Relaxed structures from a DFT study of Ti on Si's site at the 90° Shockley partial in Si (Fd-3m)

They can include metastable forms and reference structures, such as a clean host or a free molecule. Learned potentials proposed many of the starting structures, and made any amorphous part.

The defect in the dipole's cell (Si575Ti, charge -2, net moment 1.9 μB), relaxed in r2SCAN:
576
Lattice="18.8433 -18.9121 -0.0004 21.0148 18.9121 -0.0003 0 0 15.3992" pbc="T T T"
Si 16.44 -13.004 0.033
Si 23.082 -12.99 0.041
Si 18.658 -12.211 0.031
Si 25.255 -12.155 0.038
Si 11.925 -9.862 0.023
Si 7.479 -6.654 0.045
Si 9.709 -5.787 0.042
Si 30.714 3.349 0.033
Si 30.709 5.773 0.031
Si 32.937 6.648 0.034
Si 26.258 9.064 0.001
Si 28.498 9.859 0.026
Si 15.171 12.164 0.023
Si 21.757 12.213 0.029
Si 17.34 13.007 0.027
Si 23.972 13.002 0.04
Si 21.004 -16.152 0.088
Si 16.527 -15.366 0.067
Si 9.701 -3.371 0.063
Si 31.772 -2.857 0.102
Si 5.07 -2.746 0.097
Si 37.876 -0.397 0.131
Si 35.576 0.367 0.134
Si 35.325 2.734 0.065
Si 8.65 2.899 0.126
Si 4.338 3.569 0.094
Si 17.234 15.362 0.066
Si 23.873 15.362 0.077
Si 19.411 16.165 0.076
Si 4.739 -0.39 0.244
Si 2.482 0.403 0.169
Si 31.282 -0.569 0.406
Si 9.097 0.619 0.524
Si 11.364 0.624 1.433
Si 29.064 -0.61 1.501
Si 15.751 -0.4 1.705
Si 26.428 -3.583 1.833
Si 13.153 -3.478 1.826
Si 19.897 -3.545 1.842
Si 28.64 -2.894 1.812
Si 15.452 -2.745 1.827
Si 22.129 -2.735 1.84
Si 22.374 -0.383 1.806
Si 18.01 0.39 1.775
Si 24.611 0.42 1.786
Si 18.294 2.738 1.826
Si 11.78 2.908 1.788
Si 20.526 3.55 1.843
Si 13.995 3.594 1.809
Si 14.057 5.935 1.847
Si 15.289 -9.847 1.923
Si 21.943 -9.845 1.919
Si 28.522 -9.794 1.872
Si 17.52 -9.06 1.916
Si 24.139 -9.036 1.913
Si 30.738 -6.78 1.868
Si 17.555 -6.697 1.879
Si 24.161 -6.692 1.878
Si 32.919 -5.976 1.949
Si 13.086 -5.858 1.878
Si 19.787 -5.903 1.875
Si 26.366 -5.921 1.859
Si 24.958 2.762 1.851
Si 27.252 3.513 1.869
Si 20.637 5.908 1.874
Si 27.331 5.884 1.9
Si 29.596 6.624 1.948
Si 16.266 6.697 1.867
Si 22.868 6.704 1.886
Si 9.688 6.801 1.865
Si 16.287 9.041 1.902
Si 22.904 9.067 1.917
Si 11.906 9.815 1.87
Si 18.481 9.854 1.911
Si 25.134 9.854 1.93
Si 18.443 12.209 1.944
Si 17.681 -16.147 1.996
Si 19.881 -15.354 2.002
Si 13.083 -13.028 1.964
Si 19.78 -12.997 1.962
Si 15.309 -12.218 1.955
Si 21.978 -12.2 1.959
Si 10.814 -9.029 1.95
Si 10.829 -6.624 1.955
Si 6.323 -5.883 1.974
Si 32.856 -3.643 2.004
Si 6.25 -3.51 2.01
Si 34.986 -2.757 2.006
Si 8.471 -2.646 2.023
Si 38.987 0.402 2.044
Si 31.944 2.65 1.999
Si 5.439 2.771 2.029
Si 34.167 3.511 1.988
Si 7.568 3.663 2.038
Si 7.509 5.995 1.969
Si 29.611 9.03 1.951
Si 25.111 12.224 1.96
Si 20.64 13.006 1.956
Si 20.534 15.362 1.992
Si 22.731 16.155 2.005
Si 1.392 -0.398 2.072
Si 34.596 -0.411 2.14
Si 5.808 0.423 2.192
Si 32.305 0.306 2.294
Si 8.088 -0.308 2.382
Si 12.381 -0.305 3.429
Si 28.058 0.311 3.504
Si 25.756 -0.388 3.647
Si 14.674 0.403 3.605
Si 12.03 -2.648 3.743
Si 19.078 -0.403 3.715
Si 21.323 0.413 3.736
Si 15.003 2.747 3.727
Si 10.777 3.758 3.738
Si 18.636 -9.843 3.846
Si 25.225 -9.821 3.842
Si 14.167 -9.053 3.845
Si 20.851 -9.047 3.84
Si 27.423 -9.044 3.8
Si 14.198 -6.672 3.808
Si 20.884 -6.689 3.805
Si 27.426 -6.723 3.787
Si 29.645 -6.043 3.785
Si 16.451 -5.906 3.8
Si 23.098 -5.882 3.8
Si 29.652 -3.738 3.756
Si 16.554 -3.544 3.76
Si 23.202 -3.525 3.768
Si 18.813 -2.753 3.765
Si 25.424 -2.732 3.751
Si 28.396 2.662 3.765
Si 21.609 2.762 3.769
Si 17.228 3.532 3.752
Si 23.865 3.558 3.781
Si 17.332 5.887 3.786
Si 23.973 5.919 3.811
Si 10.782 6.064 3.778
Si 13.002 6.743 3.778
Si 19.545 6.698 3.801
Si 26.223 6.692 3.827
Si 13.004 9.064 3.797
Si 19.577 9.057 3.832
Si 15.204 9.832 3.828
Si 21.791 9.854 3.845
Si 21.002 -16.151 3.935
Si 16.55 -15.352 3.919
Si 16.453 -12.992 3.885
Si 23.081 -12.99 3.891
Si 18.668 -12.203 3.882
Si 25.254 -12.155 3.887
Si 11.929 -9.854 3.874
Si 7.479 -6.654 3.895
Si 9.709 -5.787 3.892
Si 9.7 -3.37 3.913
Si 31.787 -2.888 3.949
Si 5.07 -2.744 3.945
Si 35.354 2.757 3.924
Si 30.73 3.381 3.898
Si 4.336 3.569 3.942
Si 30.717 5.795 3.885
Si 32.948 6.66 3.887
Si 26.257 9.068 3.855
Si 28.498 9.859 3.877
Si 15.174 12.166 3.865
Si 21.758 12.214 3.876
Si 17.347 13 3.875
Si 23.972 13.004 3.889
Si 17.249 15.352 3.917
Si 23.874 15.363 3.925
Si 19.424 16.162 3.925
Si 37.954 -0.391 3.99
Si 2.473 0.403 4.007
Si 35.704 0.403 4.024
Si 8.649 2.898 3.976
Si 4.733 -0.389 4.087
Si 31.34 -0.606 4.309
Si 9.094 0.619 4.375
Si 11.362 0.624 5.283
Si 29.106 -0.596 5.359
Si 15.747 -0.399 5.557
Si 22.433 -0.382 5.642
Si 18.005 0.392 5.629
Si 24.703 0.407 5.606
Si 11.779 2.907 5.638
Si 28.523 -9.791 5.723
Si 30.741 -6.775 5.721
Si 17.561 -6.693 5.73
Si 24.169 -6.683 5.729
Si 13.086 -5.857 5.729
Si 19.793 -5.899 5.727
Si 26.375 -5.909 5.709
Si 26.447 -3.568 5.681
Si 13.152 -3.477 5.677
Si 19.906 -3.54 5.694
Si 28.664 -2.88 5.664
Si 15.45 -2.744 5.678
Si 22.143 -2.73 5.693
Si 18.291 2.741 5.678
Si 24.98 2.755 5.693
Si 27.278 3.487 5.699
Si 13.994 3.595 5.66
Si 20.524 3.552 5.695
Si 14.056 5.936 5.7
Si 20.636 5.911 5.725
Si 27.342 5.867 5.741
Si 16.266 6.693 5.713
Si 22.866 6.706 5.738
Si 9.688 6.803 5.715
Si 16.29 9.034 5.743
Si 11.906 9.819 5.722
Si 13.092 -13.02 5.817
Si 19.786 -12.992 5.814
Si 15.318 -12.211 5.806
Si 21.983 -12.195 5.81
Si 15.294 -9.841 5.774
Si 21.948 -9.84 5.77
Si 17.525 -9.055 5.767
Si 10.816 -9.027 5.802
Si 24.145 -9.029 5.763
Si 10.829 -6.623 5.805
Si 32.928 -5.987 5.795
Si 6.321 -5.881 5.824
Si 35.004 -2.76 5.849
Si 31.966 2.654 5.847
Si 34.183 3.521 5.843
Si 7.508 5.996 5.819
Si 29.601 6.628 5.804
Si 29.612 9.033 5.803
Si 22.902 9.069 5.768
Si 18.484 9.85 5.76
Si 25.132 9.857 5.782
Si 18.449 12.204 5.794
Si 25.109 12.226 5.812
Si 20.645 13.004 5.806
Si 20.542 15.36 5.843
Si 17.692 -16.142 5.853
Si 19.889 -15.348 5.855
Si 32.876 -3.658 5.854
Si 6.248 -3.508 5.86
Si 8.469 -2.645 5.873
Si 1.417 -0.396 5.931
Si 39.029 0.411 5.912
Si 5.436 2.771 5.879
Si 7.566 3.663 5.888
Si 22.737 16.155 5.856
Si 34.668 -0.407 5.973
Si 5.799 0.422 6.041
Si 32.407 0.319 6.122
Si 8.082 -0.307 6.231
Si 12.379 -0.305 7.279
Si 28.104 0.331 7.38
Si 25.794 -0.381 7.518
Si 14.67 0.402 7.455
Si 27.435 -6.712 7.637
Si 29.652 -6.022 7.638
Si 16.452 -5.904 7.649
Si 29.681 -3.711 7.61
Si 16.555 -3.542 7.608
Si 23.22 -3.518 7.621
Si 18.815 -2.751 7.613
Si 25.448 -2.724 7.607
Si 12.029 -2.648 7.593
Si 19.095 -0.402 7.555
Si 21.35 0.41 7.569
Si 15.002 2.746 7.577
Si 28.41 2.677 7.619
Si 21.617 2.761 7.614
Si 17.225 3.536 7.604
Si 23.877 3.549 7.623
Si 10.776 3.758 7.588
Si 17.33 5.893 7.639
Si 10.782 6.064 7.628
Si 12.999 6.747 7.63
Si 16.456 -12.991 7.737
Si 23.084 -12.987 7.742
Si 18.67 -12.201 7.734
Si 25.257 -12.151 7.738
Si 11.931 -9.854 7.725
Si 18.64 -9.841 7.697
Si 25.23 -9.815 7.693
Si 14.168 -9.052 7.695
Si 20.855 -9.044 7.691
Si 27.427 -9.035 7.651
Si 7.477 -6.651 7.744
Si 14.199 -6.672 7.658
Si 20.89 -6.685 7.656
Si 23.106 -5.875 7.651
Si 9.708 -5.786 7.742
Si 30.724 5.787 7.735
Si 23.976 5.913 7.656
Si 19.543 6.7 7.652
Si 26.229 6.68 7.669
Si 32.951 6.659 7.739
Si 13.002 9.071 7.651
Si 19.576 9.058 7.684
Si 26.259 9.061 7.701
Si 15.211 9.815 7.672
Si 21.789 9.855 7.696
Si 28.496 9.863 7.725
Si 15.188 12.14 7.701
Si 21.757 12.215 7.73
Si 17.353 12.996 7.723
Si 23.971 13.005 7.741
Si 21.004 -16.149 7.79
Si 16.552 -15.351 7.773
Si 9.699 -3.37 7.763
Si 31.823 -2.874 7.785
Si 5.069 -2.744 7.798
Si 37.97 -0.391 7.841
Si 35.359 2.752 7.78
Si 8.647 2.899 7.826
Si 30.746 3.37 7.754
Si 4.338 3.571 7.795
Si 17.259 15.348 7.765
Si 23.872 15.364 7.779
Si 19.432 16.161 7.773
Si 4.735 -0.388 7.945
Si 2.477 0.404 7.872
Si 35.727 0.399 7.883
Si 31.459 -0.574 8.115
Si 9.091 0.619 8.224
Si 11.359 0.624 9.133
Si 29.207 -0.55 9.231
Si 15.751 -0.399 9.401
Si 13.152 -3.477 9.526
Si 19.905 -3.541 9.541
Si 26.477 -3.548 9.541
Si 28.703 -2.838 9.524
Si 15.451 -2.744 9.526
Si 22.141 -2.729 9.538
Si 22.43 -0.381 9.492
Si 18.011 0.392 9.468
Si 24.7 0.405 9.46
Si 18.294 2.741 9.525
Si 24.98 2.753 9.545
Si 11.778 2.907 9.487
Si 13.994 3.594 9.509
Si 20.527 3.551 9.54
Si 14.056 5.934 9.547
Si 15.292 -9.845 9.624
Si 21.952 -9.836 9.621
Si 28.523 -9.79 9.572
Si 17.523 -9.057 9.616
Si 24.15 -9.021 9.613
Si 30.741 -6.76 9.575
Si 17.559 -6.694 9.579
Si 24.18 -6.673 9.579
Si 32.945 -6.023 9.627
Si 13.085 -5.857 9.578
Si 19.792 -5.899 9.575
Si 26.39 -5.893 9.561
Si 27.275 3.484 9.551
Si 20.637 5.91 9.573
Si 27.34 5.866 9.591
Si 29.597 6.633 9.644
Si 16.264 6.699 9.569
Si 22.869 6.704 9.584
Si 9.688 6.804 9.565
Si 16.286 9.043 9.603
Si 29.61 9.035 9.648
Si 22.903 9.067 9.617
Si 11.902 9.83 9.578
Si 18.482 9.853 9.613
Si 25.134 9.853 9.629
Si 18.444 12.207 9.649
Si 17.688 -16.145 9.708
Si 19.886 -15.349 9.708
Si 13.088 -13.033 9.667
Si 19.785 -12.992 9.665
Si 15.312 -12.217 9.657
Si 21.984 -12.193 9.661
Si 10.814 -9.027 9.651
Si 10.829 -6.623 9.655
Si 6.322 -5.882 9.675
Si 32.901 -3.713 9.663
Si 6.248 -3.509 9.711
Si 35.009 -2.765 9.692
Si 8.469 -2.645 9.724
Si 31.965 2.6 9.697
Si 5.438 2.772 9.73
Si 34.168 3.503 9.695
Si 7.568 3.664 9.739
Si 7.51 5.997 9.669
Si 25.109 12.224 9.661
Si 20.641 13.005 9.659
Si 20.535 15.361 9.7
Si 22.732 16.156 9.711
Si 1.405 -0.396 9.792
Si 34.668 -0.412 9.813
Si 39.009 0.406 9.782
Si 5.803 0.423 9.896
Si 32.415 0.256 10.048
Si 8.084 -0.308 10.083
Si 12.382 -0.306 11.127
Si 28.038 0.32 11.275
Si 14.675 0.402 11.302
Si 12.029 -2.648 11.442
Si 19.084 -0.403 11.401
Si 25.763 -0.402 11.38
Si 21.332 0.412 11.41
Si 15.004 2.746 11.425
Si 10.777 3.758 11.438
Si 18.634 -9.847 11.546
Si 25.236 -9.807 11.542
Si 14.164 -9.055 11.544
Si 20.85 -9.049 11.54
Si 27.435 -9.024 11.5
Si 14.197 -6.674 11.507
Si 20.884 -6.69 11.504
Si 27.447 -6.695 11.489
Si 29.664 -5.983 11.497
Si 16.449 -5.906 11.498
Si 23.099 -5.881 11.499
Si 29.729 -3.656 11.48
Si 16.553 -3.544 11.457
Si 23.206 -3.525 11.466
Si 18.812 -2.753 11.46
Si 25.433 -2.741 11.457
Si 28.398 2.67 11.476
Si 21.613 2.761 11.463
Si 17.227 3.535 11.452
Si 23.871 3.553 11.469
Si 17.331 5.891 11.489
Si 23.975 5.915 11.505
Si 10.783 6.064 11.477
Si 13.002 6.742 11.476
Si 19.545 6.699 11.501
Si 26.227 6.683 11.517
Si 13.004 9.064 11.496
Si 19.576 9.058 11.534
Si 26.258 9.062 11.55
Si 15.204 9.833 11.534
Si 21.79 9.854 11.545
Si 21.005 -16.149 11.641
Si 16.535 -15.362 11.625
Si 16.446 -13.002 11.588
Si 23.086 -12.985 11.592
Si 18.662 -12.208 11.584
Si 25.26 -12.145 11.588
Si 11.928 -9.858 11.574
Si 7.479 -6.655 11.594
Si 9.708 -5.787 11.591
Si 9.7 -3.37 11.613
Si 31.94 -2.876 11.594
Si 5.069 -2.745 11.649
Ti 30.591 -0.789 11.55
Si 35.34 2.73 11.631
Si 30.729 3.384 11.579
Si 4.339 3.573 11.644
Si 30.711 5.794 11.573
Si 32.941 6.655 11.584
Si 28.498 9.858 11.576
Si 15.173 12.166 11.575
Si 21.756 12.214 11.58
Si 17.346 13.001 11.579
Si 23.971 13.003 11.59
Si 17.239 15.352 11.623
Si 23.872 15.363 11.63
Si 19.416 16.161 11.631
Si 37.931 -0.395 11.715
Si 2.476 0.404 11.725
Si 8.649 2.898 11.676
Si 4.735 -0.389 11.797
Si 35.662 0.37 11.763
Si 9.096 0.619 12.073
Si 11.365 0.624 12.982
Si 28.923 -0.485 13.344
Si 15.75 -0.4 13.252
Si 22.399 -0.383 13.334
Si 18.009 0.392 13.319
Si 24.651 0.413 13.298
Si 11.781 2.908 13.337
Si 28.522 -9.792 13.421
Si 30.74 -6.776 13.42
Si 17.554 -6.701 13.428
Si 24.166 -6.686 13.429
Si 13.085 -5.858 13.427
Si 19.786 -5.905 13.423
Si 26.373 -5.911 13.412
Si 26.456 -3.574 13.382
Si 13.152 -3.478 13.375
Si 19.898 -3.545 13.389
Si 28.662 -2.822 13.389
Si 15.451 -2.745 13.375
Si 22.132 -2.733 13.386
Si 18.293 2.74 13.375
Si 24.969 2.757 13.392
Si 27.265 3.495 13.4
Si 13.996 3.593 13.358
Si 20.526 3.551 13.39
Si 14.057 5.933 13.397
Si 20.637 5.909 13.422
Si 27.336 5.872 13.441
Si 16.266 6.698 13.418
Si 22.868 6.705 13.433
Si 9.688 6.802 13.414
Si 11.904 9.818 13.416
Si 13.064 -13.059 13.512
Si 19.782 -12.996 13.513
Si 15.293 -12.234 13.504
Si 21.98 -12.197 13.51
Si 15.282 -9.858 13.473
Si 21.946 -9.843 13.469
Si 17.515 -9.066 13.465
Si 10.814 -9.029 13.5
Si 24.143 -9.03 13.463
Si 10.829 -6.624 13.504
Si 32.919 -5.98 13.507
Si 6.323 -5.883 13.524
Si 34.98 -2.742 13.549
Si 31.89 2.568 13.517
Si 34.121 3.467 13.535
Si 7.509 5.996 13.518
Si 29.597 6.624 13.497
Si 16.286 9.042 13.454
Si 29.611 9.029 13.501
Si 22.903 9.067 13.466
Si 18.482 9.853 13.463
Si 25.134 9.853 13.478
Si 18.442 12.208 13.5
Si 25.11 12.223 13.51
Si 20.64 13.004 13.51
Si 20.532 15.36 13.548
Si 17.684 -16.148 13.554
Si 19.883 -15.352 13.556
Si 32.861 -3.652 13.572
Si 6.25 -3.51 13.56
Si 8.471 -2.646 13.573
Si 1.401 -0.399 13.643
Si 34.423 -0.425 13.629
Si 31.979 0.152 13.569
Si 39.003 0.403 13.631
Si 5.439 2.771 13.579
Si 7.568 3.664 13.588
Si 22.73 16.154 13.56
Si 5.807 0.423 13.744
Si 8.088 -0.308 13.932
Si 12.383 -0.305 14.978
Si 25.634 -0.39 15.247
Si 14.676 0.402 15.153
Si 27.859 0.377 15.199
Si 27.422 -9.045 15.35
Si 27.425 -6.725 15.337
Si 29.643 -6.043 15.334
Si 16.448 -5.908 15.348
Si 23.091 -5.888 15.349
Si 29.653 -3.737 15.311
Si 16.552 -3.545 15.307
Si 23.195 -3.533 15.315
Si 18.811 -2.754 15.31
Si 25.416 -2.744 15.3
Si 12.031 -2.648 15.292
Si 19.081 -0.404 15.253
Si 21.328 0.411 15.266
Si 15.004 2.746 15.276
Si 28.359 2.694 15.343
Si 21.611 2.761 15.314
Si 17.228 3.534 15.302
Si 23.868 3.555 15.321
Si 10.777 3.758 15.287
Si 17.332 5.89 15.338
Si 10.783 6.064 15.327
Si 13.002 6.744 15.325
Si 13.003 9.066 15.344
Si 18.631 -9.85 15.394
Si 25.225 -9.821 15.392
Si 14.162 -9.058 15.393
Si 20.846 -9.053 15.389
Si 14.196 -6.676 15.356
Si 20.878 -6.694 15.353
Si 23.974 5.916 15.356
Si 19.545 6.698 15.351
Si 26.225 6.686 15.369
Si 19.576 9.056 15.383
Si 15.203 9.831 15.382
Si 21.79 9.853 15.395
